Simulation summary

tetragonal strontium hafnium nickel oxide Sr2HfNiO6 [P4/mmm, No. 123] ((110) plane strained biaxially by -1.5%) was studied in r2SCAN meta-GGA (remark: doubtful: the average over energy may be far from the value at the Fermi level itself, and can even change the other way), where its D(E) averaged from about 0.2 eV below to about 0.2 eV above E_F equals 0.400 states/eV per atom.

orthorhombic TaSbO5 [Pmc21, No. 26] was studied in PET-OMat-S (machine-learned potential) (remark: doubtful), where its mean atomic volume equals 14.1 Å3/atom.

orthorhombic calcium iron rhodium phosphide CaFeRhP2 [F222, No. 22] (ordered, space group F222) was studied in r2SCAN meta-GGA, where its mean atomic volume equals 15.0 Å3/atom.

Within HSE06 hybrid DFT, monoclinic gadolinium cobalt carbide GdCoC2 [Cc, No. 9] is found to have an E_form of -0.25 eV per atom.

Within r2SCAN+rVV10, tetragonal W-Al compound WAl8 [I4/mmm, No. 139] is found to have a mean atomic volume of 15.6 Å3/atom.

Within r2SCAN+rVV10, W2NbSe4Te2 [P3m1] is found to have an E_form of -0.51 eV per atom.

Within PBEsol+DMFT, tetragonal gadolinium manganese silicide GdMnSi [P4/nmm, No. 129] ((100) plane strained biaxially by -1%) is found to have a largest persistent d-electron local moment in the paramagnet of 1.898 μ_B and an instantaneous d-shell moment (maximum over sites) of 2.602 μ_B.

Within DFT (PBEsol), trigonal ZnSrS2O8 [P-3, No. 147] is found to have a volumetric mass density of 3.840 g/cc, a mean nearest-neighbour (NN) spacing of 1.638 Å, an a-axis lattice constant of 4.906 Å, a length of lattice vector c of 7.159 Å and a Sr-site bond length averaged over the 12 nearest neighbours of 2.793 Å.

Within DFT (PBEsol), cubic Ti-Ru-Al compound TiRuAl2 [F-43m, No. 216] is found to have a hole eff. mass (directional harmonic avg.) of 0.611 m₀.

Within MS-PBEl, MgCu5S5Se [P3m1] (-0.75% biaxial strain in the (0001) plane) is found to have a D(E) averaged from about 0.4 eV below to about 0.4 eV above E_F of 0.681 states/eV per atom, a strain energy of 1.157 meV per atom and a mean biaxial stress (tension positive) of -0.796 GPa.

hexagonal W-Co-Cu compound W3Co2Cu3 [P-62m, No. 189] was studied in MACE-MPA-0 (machine-learned potential), where its single-crystal elastic constant C44 equals 82.02 GPa, its Poisson's ratio (Voigt–Reuss–Hill average) equals 0.364, its longitudinal sound speed in the polycrystalline material equals 4.775 km/s, its transverse wave speed c_T in a polycrystalline solid equals 2.208 km/s and its elastic Debye temperature θ_D equals 312.2 K.

β-Zn2V2O7 [C2/m] was studied in GLLB-SC, where its hole eff. mass (directional harmonic avg.) equals 2.273 m₀.